Simulation summary

Sc2ZnS (Cmcm) was studied in r²SCAN, where its ΔEf equals -1.2 eV atom⁻¹. D022-TiGa3(110) surface (I4/mmm) was studied in r²SCAN, where its vacuum work function equals 4.2 eV.